DFT results

* V_N near the Si3N4/Si(001) interface, 2.4 Å into the amorphous Si3N4 from interface 1, at a site bonded to 3 Si: HSE06 (remark: one site in one model; shallow levels aren't counted; includes a wider rearrangement of the stack) equilibrium charge state at EF = E_VBM of Si 1 e, equilibrium defect charge for the Fermi level at EC of Si -1 e
* B2 TiRu in Pm-3m, r2SCAN structure: r2SCAN Sharvin conductance per unit area through the (001) plane 0.457 ×10¹⁵ S/m², Sharvin conductance per unit area through the (110) plane 0.451 ×10¹⁵ S/m², Sharvin conductance per unit area through the (111) plane 0.455 ×10¹⁵ S/m²
* stepwise complex formation reaction [Ni(H2O)6]²⁺ + I⁻ ⇌ [NiI(H2O)5]⁺ + H2O in aqueous medium: r2SCAN-D4/SMD//B3LYP-D4 with no outer waters (remark: the same calculation in ωB97M-V/SMD missed its lab check; the method's mean absolute error on like measurements is 8.8 log units) base-10 logarithm of the binding constant K at 25 °C 4.5
* w-indium nitride, Ga dopant on an In site (Ga_In), neutral, 1e20 defects/cm³: HSE06 (partly with r2SCAN force constants) + T-matrix and Boltzmann transport (remark: the same calculation in r2SCAN missed its lab check) average mass-only phonon-defect scattering rate at 0.5 THz 0.0027 ns⁻¹, average mass-only phonon-defect scattering rate at 1 THz 0.043 ns⁻¹, average mass-only phonon-defect scattering rate at 1.5 THz 0.22 ns⁻¹, average mass-only phonon-defect scattering rate at 2 THz 0.73 ns⁻¹, average mass-only phonon-defect scattering rate at 3 THz 8.1 ns⁻¹, average mass-only phonon-defect scattering rate at 4 THz 20 ns⁻¹
* monoclinic hafnium oxide in P21/c, F-H pair (F_O–H_i), in its lowest form at each charge: r2SCAN (remark: not checked against measurements) lowest principal elastic dipole moment at charge 0 (positive sign: defect expands the lattice) -2.5 eV, intermediate eigenvalue of the elastic dipole tensor in charge state 0 (positive for lattice expansion) 1.7 eV, highest principal component of the elastic dipole tensor, P_max (charge state 0, positive for expansion of the host) 5.7 eV
* bare (0001) face of beta-Si3N4, C atom (in C3H8Si; bonded to 3 H and Si; one of 2 alike) of reacted SiMe3Cl (split into C3H8Si (on N and Si), H (on N) and Cl (on Si)), coverage 0.67 per nm²: r2SCAN ΔSCF on r2SCAN+rVV10 geometries (remark: its lab check passed, but had no case like this; the surface is metastable, as it has a lower form; other products may be lower) C 1s XPS peak position on a binding-energy scale zeroed at the adsorbate-free surface's vacuum level and calibrated with one measured line 289.40 eV
* isolated Ta⁰–Au⁰ atom pair, lowest electronic state found, head-on collision, by centre-of-mass energy: scalar-relativistic ωB97M-V (remark: not checked against measurements; lacks spin-orbit coupling, which matters here) classical turning point at 1 eV 2.001 Å, classical turning point at 3 eV 1.902 Å, classical turning point at 10 eV 1.717 Å, classical turning point at 30 eV 1.498 Å, classical turning point at 100 eV 1.237 Å, classical turning point at 300 eV 1.004 Å
* a 2-atom Ag cluster on bare θ-TaN(0001), ending in Ta, lowest form found, unreacted with the surface: PBEsol (remark: the same calculation in r2SCAN+rVV10 missed its lab check) cluster binding energy per atom vs. separated adatoms on the surface (positive = bound) 0.02 eV, binding energy of one atom to the rest of the adsorbed cluster, relative to an isolated adatom (positive if bound) 0.04 eV, energy per metal atom referenced to the bulk phase of the metal -0.33 eV, E_bind per atom, free-atom reference (positive = stable) 3.42 eV
* an O vacancy in amorphous In-Ga-Zn oxide (In:Ga:Zn = 1:3:2), 168-atom sample no. 8, Fermi level at the conduction band minimum, against ½O2: r2SCAN (remark: a learned potential made the glass; not checked against measurements) sum of the lowest formation energy and the long-range migration barrier, charge +2 4.04 eV
* Ru (ruthenium) in Fm-3m, cleavage along the (110) plane, cut between atomic planes 1.34 Å apart: r2SCAN (remark: not checked against measurements) work of cleavage into two relaxed (1×1) surfaces 5.99 J m-2, unrelaxed work of separation (both surfaces combined) 6.54 J m-2, critical cleavage stress σc for rigid separation 38.5 GPa, opening displacement at peak traction 0.55 Å, rigid W_sep per broken bond 0.69 eV
* amorphous InGaZnO4, O atom (bonded to 1 Ga and 2 Zn; to 2 Ga and 2 Zn without the defect; 3.06 Å from the defect) at an O vacancy (charge +2; the missing O was bonded to 1 Ga and 3 Zn; nearest metals Zn at 2.1 Å, Zn at 2.6 Å, Zn at 2.7 Å, Ga at 2.9 Å and In at 3.5 Å): LAK on r2SCAN geometries (remark: such values missed their lab check; a learned potential made the glass) NQCC C_Q for ¹⁷O 4.34 MHz
* α-cristobalite SiO2(101) with 4.9 single silanols per nm², C atom (bonded to H, O and 2 C; one of 4 alike) of intact adsorbed Hf(OiPr)4, coverage 0.61 per nm²: PBEsol ΔSCF on r2SCAN+rVV10 geometries (remark: not checked against measurements; at best metastable, as a reacted form is lower) core-level C 1s binding-energy shift (relative to C bonded to H, O and 2 C in gaseous Hf(OiPr)4) -0.17 eV